Calculated properties

Au<sub>6</sub>AgIn<sub>2</sub>, film with its surfaces parallel to the (100) planes, roughly 9 Å in thickness, outermost In sites occupied by Sn
functional: BEEF-vdW
density of states N(E) averaged over approximately E<sub>F</sub> ± 0.2 eV: 0.357 states/eV per atom

CaCo<sub>2</sub>Sb<sub>2</sub> (No. 139)
functional: r2SCAN meta-GGA
density of states N(E) averaged over approximately E<sub>F</sub> ± 0.2 eV: 0.468 states/eV per atom
spin polarisation near the Fermi level: -3.27 %
largest single-site spin moment (m<sub>max</sub>): 0.975 μ_B

Y<sub>3</sub>Ir (No. 62), (100) slab, 10.7-Å-thick slab
functional: TM
density of states N(E) averaged over approximately E<sub>F</sub> ± 0.2 eV: 1.417 states/eV per atom

Ti<sub>4</sub>In (No. 71)
functional: DFT (PBEsol)
density of states N(E) averaged over approximately E<sub>F</sub> ± 0.2 eV: 1.210 states/eV per atom
Voigt–Reuss–Hill shear modulus: 43.68 GPa
E<sub>VRH</sub>: 116.3 GPa
Hill-averaged Poisson ratio: 0.331
longitudinal sound speed in the polycrystalline material: 5.465 km/s
speed of sound (shear waves, polycrystal): 2.744 km/s

MgAuIn (F-43m)
functional: r2SCAN meta-GGA
density of states N(E) averaged over approximately E<sub>F</sub> ± 0.2 eV: 0.379 states/eV per atom
average v<sub>F</sub>: 11.13 10⁵ m/s

V<sub>2</sub>Mo, film with its surfaces parallel to the (110) planes, roughly 11 Å in thickness, outermost V sites occupied by Nb
functional: HSE12s
density of states N(E) averaged over approximately E<sub>F</sub> ± 0.2 eV: 0.660 states/eV per atom

Sr<sub>2</sub>ZnPAs, film with its surfaces parallel to the (100) planes, ≈14-Å-thick layer with the outermost P substituted by Bi, indices in the ordered crystal's lattice basis
functional: r2SCAN meta-GGA
density of states N(E) averaged over approximately E<sub>F</sub> ± 0.2 eV: 0.306 states/eV per atom

Rh<sub>2</sub>ZnIn<sub>2</sub> (No. 127), (100) slab, 6.5-Å-thick slab
functional: DFT (PBEsol)
density of states N(E) averaged over approximately E<sub>F</sub> ± 0.2 eV: 0.794 states/eV per atom

Ta<sub>3</sub>WRu<sub>2</sub> (No. 74), (001) slab, 20.1-Å-thick slab
functional: DFT (PBEsol)
density of states N(E) averaged over approximately E<sub>F</sub> ± 0.2 eV: 0.662 states/eV per atom

Al2AgPtTi2 (P-6m2), (11-20) face, 8.8 Å thick layer
functional: r2SCAN+SOC
density of states N(E) averaged over approximately E<sub>F</sub> ± 0.2 eV: 0.896 states/eV per atom

Ti<sub>2</sub>MoGe<sub>2</sub>Si<sub>4</sub> (No. 21)
functional: HSE06 hybrid DFT
density of states N(E) averaged over approximately E<sub>F</sub> ± 0.2 eV: 0.231 states/eV per atom

Zr<sub>3</sub>CoBi (No. 11)
functional: MS-B86bl
density of states N(E) averaged over approximately E<sub>F</sub> ± 0.2 eV: 0.828 states/eV per atom

BaPdInSn<sub>2</sub>, film with its surfaces parallel to the (100) planes, ≈10-Å-thick layer with the outermost In substituted by Cd, indices in the ordered crystal's lattice basis
functional: DFT-LDA
remark: doubtful
density of states N(E) averaged over approximately E<sub>F</sub> ± 0.2 eV: 0.431 states/eV per atom

BaMgAg (No. 129), (100) slab, 11.7-Å-thick slab
functional: r2SCAN meta-GGA
remark: doubtful
density of states N(E) averaged over approximately E<sub>F</sub> ± 0.2 eV: 0.737 states/eV per atom

Ti2CrRh (P4/mmm), (110) surface, 4.2 Å film
functional: r2SCAN+rVV10
density of states N(E) averaged over approximately E<sub>F</sub> ± 0.2 eV: 1.377 states/eV per atom

CaHf<sub>4</sub>Zn<sub>5</sub> (No. 123), (101) slab, 13.0-Å-thick slab
functional: r2SCAN-L
density of states N(E) averaged over approximately E<sub>F</sub> ± 0.2 eV: 0.734 states/eV per atom

NbV2Mo (P4/mmm), (110) surface, 8.7 Å film
functional: optB88-vdW
density of states N(E) averaged over approximately E<sub>F</sub> ± 0.2 eV: 1.199 states/eV per atom

CaLaZn (I4mm), (100) surface, 9.0 Å film
functional: r2SCAN meta-GGA
density of states N(E) averaged over approximately E<sub>F</sub> ± 0.2 eV: 1.117 states/eV per atom

NiCuAl (No. 63), (001) slab, 9.5-Å-thick slab
functional: DFT-LDA
density of states N(E) averaged over approximately E<sub>F</sub> ± 0.2 eV: 0.434 states/eV per atom

MnFe2CoPt2 (P4mm), (110) surface, 3.7 Å film
functional: PBEsol+SOC
density of states N(E) averaged over approximately E<sub>F</sub> ± 0.2 eV: 1.091 states/eV per atom
largest single-site spin moment (m<sub>max</sub>): 3.551 μ_B
maximum absolute local orbital moment: 0.082 μ_B

ZnAl<sub>3</sub> (No. 123), (110) slab, 6.0-Å-thick slab
functional: rMS-RPBEl
density of states N(E) averaged over approximately E<sub>F</sub> ± 0.2 eV: 0.499 states/eV per atom

niobium disulfide (No. 187), 2D sheet, 1-layer-thick film
functional: HSEsol
density of states N(E) averaged over approximately E<sub>F</sub> ± 0.2 eV: 0.747 states/eV per atom

ordered Mg<sub>0.5</sub>Zn<sub>0.5</sub>Zr<sub>2</sub> (No. 123)
functional: r2SCAN meta-GGA
remark: doubtful: it relaxed to a cell whose proportions differ from the given one's by over 8%
density of states N(E) averaged over approximately E<sub>F</sub> ± 0.2 eV: 0.898 states/eV per atom
Voigt–Reuss–Hill shear modulus: 36.89 GPa
E<sub>VRH</sub>: 95.88 GPa
stiffness matrix element C11: 128.1 GPa
stiffness matrix element C12: 40.64 GPa
stiffness matrix element C13: 71.12 GPa

Ir<sub>4</sub>Pt<sub>5</sub> (No. 139)
functional: HSE06 hybrid DFT
density of states N(E) averaged over approximately E<sub>F</sub> ± 0.2 eV: 1.125 states/eV per atom